Computed values

Within r2SCAN+SOC, rhombohedral Mg$_{2}$RhAl$_{3}$ (R-3m) is found to have a ΔH$_{f}$ of -0.46 eV/atom. Within DFT (PBEsol), orthorhombic Cu$_{3}$AsSeS$_{3}$ (Amm2) is found to have a ΔH$_{f}$ of -0.21 eV/atom. Within vdW-DF, monoclinic TeAsI (C2/m) is found to have a ΔH$_{f}$ of -0.29 eV/atom. hexagonal InGeSb (P6$_{3}$mc) was studied in DFT (LDA) (remark: doubtful: it includes the strain energy of another functional's geometry), where its ΔH$_{f}$ equals 0.07 eV/atom. Within hybrid DFT (HSE06), MnFeCo2Ni6 (P21/m) (remark: doubtful: it includes the strain energy of another functional's geometry) is found to have a ΔH$_{f}$ of -0.14 eV/atom. Within DFT (PBEsol), orthorhombic Au$_{3}$NbTe$_{4}$ (Ima2) is found to have a ΔH$_{f}$ of -0.06 eV/atom. trigonal WPt$_{4}$S$_{7}$Se$_{3}$ (P3m1) was studied in rev-vdW-DF2, where its ΔH$_{f}$ equals -0.42 eV/atom. orthorhombic ScCoZn (Imma) was studied in DFT (r2SCAN), where its ΔH$_{f}$ equals -0.25 eV/atom. Within RPA@r2SCAN, rhombohedral PdAuSn (R3m) is found to have a ΔH$_{f}$ of -0.18 eV/atom. monoclinic Na$_{2}$LuScTe$_{4}$ (P2/m) was studied in hybrid DFT (HSE06), where its ΔH$_{f}$ equals -1.44 eV/atom. Within MS2, Sr5PbTe6 (P-31m) is found to have a ΔH$_{f}$ of -1.54 eV/atom. tetragonal InNi$_{2}$Al (P4/mmm) was studied in SevenNet-l3i5 (machine-learned potential), where its ΔH$_{f}$ equals -0.41 eV/atom.